Calculated properties

Compound	Theory	Remark	0 K thermochemical limit for the reaction [eV]
gas-phase dissociative electron attachment e⁻ + Si(allyl)H3 → SiH3⁻ + allyl	CCSD(T)//ωB97X-D3(BJ)	not checked against measurements	1.69
dipolar dissociation (DD) channel e⁻ + TaOF → F⁻ + [TaO]⁺ + e⁻ (gas phase)	PBE0-D3(BJ)//ωB97X-D3(BJ)	not checked against measurements	10.52